Calculated properties

We ran harmonic transition-state theory on RPBE//rev-vdW-DF2 on dissociation of adsorbed cyclo[C(CHCH)CH(O)CHCHCH] into cyclo[C(CHC)CH(O)CHCHCH]* and H* on Rh(100) and found that its log10(kf/s⁻¹) at 200 °C is 7.3, its log10(kf/s⁻¹) at 300 °C is 8.3, its log10(kf/s⁻¹) at 400 °C is 9.1 and its log10 of the reverse rate coefficient in s⁻¹ per surface site at 300 °C, for unit coverages of the reacting species is 7.3.